hydroxyl-terminated monoclinic HfO2(-111) with 2.3 terminal and 2.3 bridged OH per nm², band of the twist of CH2 bonded to C and Ga (mixed with the rock of CH3 bonded to C; the lower in wavenumber of 2 such; one mode per cell) at the reacting site after the step O-H* + GaEt3 → O-GaEt2* + C2H6, simulation cell of 1.3 nm² / r2SCAN+rVV10 (remark: the product may have lower forms) / share of the named motion in the band: 41 %
Al monomer at a close-packed step on V(110) / r2SCAN+rVV10 (remark: this method missed its lab check on barriers; the program warned about an electronic state) / hopping barrier on the upper terrace: 0.205 eV / barrier for descending the step by a hop, from its upper edge: 1.116 eV / barrier for descending the step by exchange, from its upper edge: 0.236 eV
tetragonal Ru2Al3 (space group I4/mmm, No. 139), random distribution of Ru on the Al sublattice, 12.0 defects per 100 total sites or 20% of Al sites, initial moments parallel, no phonons, isotropic average, spin-up and spin-down conductivities summed / LDA + Kubo-Greenwood on PBEsol geometries (remark: spin mixing could raise it; a cell changed shape, which a film might not allow) / residual resistivity: 245 μΩ cm / residual resistivity per defect concentration: 20 μΩ cm per % of sites
hexagonal La2O3(0001) surface, bare, etch step F2(g) → F (on 2 La and 1 O) + F (on 3 La), with the surface's La-O formed (F2 breaking its F-F bond), in-plane cell area of 1.20 nm² / r2SCAN+rVV10 (remark: not checked against measurements; no saddle was found) / activation barrier (from the start of the path): 0.00 eV
amorphous HfO2 on an amorphous Al2O3 substrate, Hf atom (bonded to 6 O at 2.05 to 2.27 Å and 1 F at 2.12 Å; bonded to the added F; 1.5 Å into the amorphous HfO2 from the interface) at an O vacancy with added F (charge +1; 0.1 Å into the amorphous Al2O3 from the interface) in a stack / PBEsol ΔSCF on HSE06 geometries (remark: atoms' shifts narrowly missed their lab check; one small model of the interface; includes a wider rearrangement of the stack; atoms move off their sites; the frozen core made Hf's shifts 21% too large in test molecules) / core-level Hf 4f binding-energy shift (relative to the same atom without the defect): 0.35 eV / initial-state part of the Hf 4f shift (relative to the same atom without the defect): 0.33 eV / final-state (screening) part of the Hf 4f shift (relative to the same atom without the defect): 0.02 eV
fluorinated alpha-Al2O3(0001), 10.2 F/nm², ligand transfer F* + SiHCl(CH3)2 → H* + SiFCl(CH3)2, which hands H to a top Al atom (originally bonded to 2 O and 2 F), cell area 1.37 nm² / transition-state theory on RPBE//r2SCAN+rVV10 (remark: r2SCAN+rVV10 missed its lab check on barriers; the starting site has a lower form) / log10 of the rate of crossing the barrier in s⁻¹ (from the gas at 1 Torr, per free site, 150 °C): -12.8 / log10 of the rate of crossing the barrier in s⁻¹ (from the gas at 1 Torr, per free site, 250 °C): -10.3 / log10 of the rate of crossing the barrier in s⁻¹ (from the gas at 1 Torr, per free site, 350 °C): -8.7
gas-phase reaction YCl3(NCMe) → YCl3 + MeCN, NCMe: acetonitrile / a collision-limit estimate on ωB97M-V//PBE0-D3(BJ) (remark: not checked against measurements) / log10 of an upper bound on the high-pressure rate constant in s⁻¹ (200 °C): 2.7
amorphous Ga-Zn oxide (Ga:Zn = 2:1), O atom (bonded to 2 Ga and 1 Zn at 1.82 to 1.90 Å), defect-free, quenched sample 8 / HSE06 on r2SCAN geometries (remark: such values missed their lab check; a learned potential made the glass) / quadrupole coupling C_Q of ¹⁷O: 5.71 MHz
cubic CoAl (space group Pm-3m, No. 221), under uniaxial tension along [221], all other stress components relaxed / DFT-r2SCAN (remark: run without spin, though a magnetic state lies lower at the highest stress; past the first instability in r2SCAN) / stiffness of the softest long-wavelength acoustic wave (at 17.5% tensile strain): -2.2 GPa / stiffness of the softest long-wavelength acoustic wave (at 20% tensile strain): -11.5 GPa
hafnon (HfSiO4), point defect V_Si, charge +2, spin 2, about Cs symmetry, nucleus: Si with 5 O at 1.65 to 1.86 Å, part of the defect, 3.28 Å from the atom with the most spin / r2SCAN on HSE06 geometries (remark: a lower, rearranged state exists; the state is in doubt) / net spin on the atom (in its Voronoi cell): -0.026 electrons
cubic IrAl (space group Pm-3m, No. 221), diffusion of interstitial iodine, HI and H2 partial pressures of 1 bar each, dilute-solution approximation, compound formation neglected / PBEsol + harmonic transition-state theory on rescaled r2SCAN geometries and vibrations (remark: not checked against measurements; the real crystal is probably full of vacancies, unlike this ideal one; the small cell strains the interstitial, raising its energy; the small cell strains the saddle, raising its energy) / log10 of the permeability in atoms/(m s) (100 °C): -177.5 / log10 of the permeability in atoms/(m s) (400 °C): -90.9 / log10 of the permeability in atoms/(m s) (800 °C): -50.6
orthorhombic TiSi2 (space group Cmcm, No. 63), decohesion between adjacent (011) planes, C49-type (a < c < b), non-planar (corrugated) cut, the halves interpenetrating by 0.40 Å, both faces Si-terminated / PBEsol on rescaled r2SCAN geometries (remark: not checked against measurements) / relaxed work of separation (both faces together, in the 1×1 cell): 3.76 J/m²
interstitial Si near the interface of SiO2 on Si(001) (model 3), 5.4 Å into Si from interface 1, 4 Si bonds at q = +2, 4 Si bonds at q = -1 / DFT-HSE06 (remark: one site in one model; its depth differs with its charge) / net spin moment (charge state +2): 0.00 μB / length of the Si atom's shortest bond, to Si (charge state +2): 2.456 Å / intrinsic atomic orbital (IAO) charge of the Si atom (charge state +2): 0.29 e
zincblende BP (space group F-43m, No. 216), point defect Co_i, defect conc. 1E20/cm3, q = +1, 2 unpaired e⁻, excl. free-carrier scattering / HSE06 (partly with r2SCAN force constants) + T-matrix and Boltzmann transport (remark: the same calculation in r2SCAN missed its lab check on dopants that give free carriers; leaves out scattering by the defect's spin or reorientation; from a small supercell, whose images affect the defect strongly) / reduction of the lattice thermal conductivity at 300 K: 64 % / added thermal resistivity at 300 K: 3.4 m K/kW
thermal ALD of Co on Co(0001) from Co(iPr-amd)2, then O3, doses: 10 Pa for 2 s then 100 Pa for 10 s, with 5 s purges, iPr-amd: N,N'-diisopropylacetamidinate / a mean-field microkinetic model on r2SCAN+rVV10//rev-vdW-DF2 (worse than guessing on published processes) (remark: this model missed its lab check; the growth of metal is probably false, as such processes give oxides; the precursor already loosens a ligand as it lands; the model has no sink for the precursor's carbon, so any that stays limits growth; the precursor may be bound too weakly, as this method favours another spin; saturation is unsure, as dense layers rebuild the surface; self-limited growth, with solid Co3O4 favoured) / net Co growth per cycle (300 °C): 1.1 atoms/nm²
Ru(0001) (clean), band of the antisymmetric deformation of CH3 bonded to C (8 modes per cell) at the reacting site after the step SiH3(NiPr2) → SiH3* + NiPr2*, simulation cell of 1.0 nm² / rev-vdW-DF2 (remark: such values missed their lab check in r2SCAN+rVV10; the product may have lower forms) / harmonic wavenumber (intensity-weighted mean): 1417 cm-1
SnF4 (001) surface, reaction Sn* + 4 F* + 2 HI(g) → Sn vacancy + SnF2I2(g) + 2 HF(g) at a top Sn atom (originally bonded to 6 F), cell area 1.65 nm² / HSE06-D3(BJ)//r2SCAN+rVV10 (remark: r2SCAN+rVV10 missed its lab check on which materials etch) / overall reaction energy per atom removed: 2.41 eV
a-In-Zn-O (cation ratio In:Zn = 5:1), In atom (bonded to 5 O; 2.85 Å from the defect) at an O vacancy holding one H (charge -1; as H on metal; the missing O was bonded to 4 In; nearest metals In at 1.7 Å, In at 2.4 Å, In at 2.4 Å, In at 2.8 Å and Zn at 3.4 Å) / DFT-r2SCAN (remark: such values missed their lab check, which had only other elements; a learned potential made the glass; metals trap two of the electrons, and in HSE06 such forms are almost never as stable as charge +1) / quadrupole coupling C_Q of ¹¹⁵In: -314 MHz / field-gradient asymmetry η: 0.38
deprotonation of [Au(HSO4)(H2O)3]²⁺ in water to give [Au(HSO4)(OH)(H2O)2]⁺ and H⁺, ligand, in any protonation state: sulfate / ωB97M-V/C-PCM//B3LYP-D4 with no outer waters and a literature proton hydration energy (remark: the same calculation in ωB97M-V/SMD missed its lab check) / pKa at 25 °C: -25.2
amorphous In-Ga-Zn oxide (In:Ga:Zn = 2:1:3), O atom (bonded to 3 In and 1 Ga; to 2 In and 1 Ga without the defect; 2.34 Å from the defect) at an O vacancy with two H 3.6 and 3.9 Å away (charge +2; as one H on metal and a hydroxyl; the missing O was bonded to 1 In and 3 Zn; the metals nearest to the vacant site are Zn at 1.7 Å, Zn at 2.2 Å, Zn at 2.2 Å, In at 2.5 Å and Zn at 3.0 Å) / HSE06 on r2SCAN geometries (remark: such values missed their lab check; a learned potential made the glass) / quadrupole coupling C_Q of ¹⁷O: 2.84 MHz
polar orthorhombic (Pca21) ZrO2 with Ce on 12.5% of the cation sites, (001) film at -2% biaxial strain, one quasi-random Zr28Ce4O64 cell, uniform polarization reversal with oxygen crossing the cation planes, through Pbcm / r2SCAN+rVV10 / volume per cation site (at the transition state): 33.59 Å³ / calculated band gap (at the transition state): 2.32 eV
gaseous Ni(O2CH)2, name: bis(formato)nickel / binary-encounter-Bethe (BEB) theory on G0W0 levels//ωB97X-D3(BJ) (remark: not checked against measurements; a ground state's spin is unsure) / total electron-impact ionization cross section at 100 eV: 13.0 Å² / total electron-impact ionization cross section at 200 eV: 11.7 Å² / total electron-impact ionization cross section at 500 eV: 7.73 Å² / total electron-impact ionization cross section at 1000 eV: 4.94 Å²
gaseous Co(allyl)(CO), name: (allyl)(carbonyl)cobalt / binary-encounter-Bethe (BEB) theory on Hartree-Fock orbitals with an ωB97M-V threshold (remark: not checked against measurements; its ionization threshold is unsure) / total electron-impact ionization cross section at 8 eV: 0.235 Å² / total electron-impact ionization cross section at 10 eV: 0.821 Å² / total electron-impact ionization cross section at 12 eV: 1.42 Å² / total electron-impact ionization cross section at 15 eV: 2.33 Å²
gas-phase ligand exchange Ti(CH3)CpCl2 + Al(CH3)3 → Ti(CH3)2CpCl + Al(CH3)2Cl / transition-state theory with Eckart tunneling on ωB97M-V//ωB97X-D3(BJ) (remark: not checked against measurements; overstated, as the saddle lies below the reactants) / log10 of the reaction probability per collision (100 °C, high-pressure limit): -6.4 / log10 of the reaction probability per collision (200 °C, high-pressure limit): -6.4 / log10 of the reaction probability per collision (300 °C, high-pressure limit): -6.3 / log10 of the reaction probability per collision (400 °C, high-pressure limit): -6.3
single Ga atom inserted into an amorphous SiCN:H network with 21 at.% H, net charge +1, Fermi energy at midgap, cell average over ground-state sites / r2SCAN+rVV10 on r2SCAN geometries (remark: not checked against measurements; the glass is a bond-switching model; the guest binds to a flaw of the glass in some cells; the glass settled further in some cells) / solution energy (against bulk Ga): 0.00 eV
reaction Cu(Me-amd)* → Cu* + Me-amd* on Al/Cu-terminated η2-CuAl(001) (axes b < c < a), Me-amd: N,N'-dimethylacetamidinate / r2SCAN+rVV10//rev-vdW-DF2 (remark: the same calculation in rev-vdW-DF2 missed its lab check) / activation barrier from the adsorbed reactant: 0.68 eV / energy of the transition state relative to the gas-phase reactant: -4.28 eV
γ-InSe (R3m) with P on 2% of the Se sites (3.4×10²⁰ cm⁻³), bulk layered crystal, periodic array of neutral dopants, site beside 3 In (in its layer's lower half, along z), at the undoped r2SCAN+rVV10 lattice, site symmetry 3m, no spin-orbit coupling / r2SCAN on r2SCAN+rVV10 geometries (remark: the same calculation in HSE06 missed its lab check; another form is close in energy, and other methods may prefer it) / calculated change in the band gap on doping (between the host-like band edges): -0.053 eV
zirconium adatom on a free-standing trigonal-prismatic (2H) MoSe2 monolayer / r2SCAN+rVV10 / most stable charge with Fermi level in mid gap: 1 e
4H-SiC, Si_C–C_Si center, 4H polytype, charge +1, Cs symmetry, local vibrational mode: the 3rd highest of 5, mostly of atoms other than the defect's C and Si, in a phonon gap / DFT-r2SCAN (remark: its lab check passed, but had no case like this; less sure, as it changed much in a smaller cell) / isotope shift of the harmonic wavenumber (¹³C in place of ¹²C at the defect's C): -1.2 cm-1 / isotope shift of the harmonic wavenumber (¹³C in place of ¹²C at a C 1.66 Å from the defect's C): -8.1 cm-1
a-Ga-Zn-O (cation ratio Ga:Zn = 1:5), Ga atom (neighbours O at 1.83, 1.84, 1.85 and 1.90 Å; nearest metal Zn at 2.73 Å; 3.41 Å from the defect) at interstitial H (charge +1; as a hydroxyl; nearest metals Zn at 2.5 Å, Zn at 2.5 Å, Zn at 2.6 Å, Zn at 2.8 Å and Zn at 2.9 Å) / HSE06 on r2SCAN geometries (remark: such values missed their lab check; a learned potential made the glass; includes a lasting rearrangement of the glass) / quadrupole coupling C_Q of ⁷¹Ga: 18.6 MHz / field-gradient asymmetry η: 0.44
product complex of the gas-phase protolysis Ir(MeCp)(cod) + N2H4 → Ir(NH2NH)(cod) + MeCpH, singlet; MeCpH: 1-methylcyclopentadiene, cod: 1,5-cyclooctadiene / ωB97X-D3(BJ) / Ir-C distance (bond that the reaction breaks): 2.14 Å / Ir-C Mayer bond order (bond that the reaction breaks): 1.41 / H-N distance (bond that the reaction breaks): 4.23 Å / H-N Mayer bond order (bond that the reaction breaks): 0.00 / Ir-N distance (bond that the reaction forms): 2.05 Å / Ir-N Mayer bond order (bond that the reaction forms): 1.28
amorphous InGaZnO4, Zn atom (bonded to 4 O; to 5 O without the defect; 3.74 Å from the defect) at an O vacancy with one H 4.2 Å away (charge -1; as H on metal; the missing O was bonded to 2 In, 1 Ga and 1 Zn; the metals nearest to the vacant site are In at 1.6 Å, In at 2.0 Å, Zn at 2.2 Å, Ga at 3.3 Å and Ga at 3.4 Å) / HSE06 on r2SCAN geometries (remark: such values missed their lab check; a learned potential made the glass; metals trap two of the electrons, and in HSE06 such forms are almost never as stable as charge +1; the sign means little, as η is near 1) / quadrupole coupling C_Q of ⁶⁷Zn: 18.3 MHz